r2SCAN meta-GGA run on cubic perovskite ThTaN₃ finished: elastic shear modulus = 151 GPa, elastic modulus = 379 GPa
r2SCAN meta-GGA run on hexagonal V₂FeBe₃ [#194], spin-unpolarized finished: elastic shear modulus = 116 GPa, elastic modulus = 288 GPa
r2SCAN meta-GGA run on KNbSe2 [P63/mmc], no spin finished: elastic shear modulus = 41 GPa, elastic modulus = 101 GPa
r2SCAN meta-GGA run on cubic Ti₂ReTc [#225] finished: elastic shear modulus = 77 GPa, elastic modulus = 208 GPa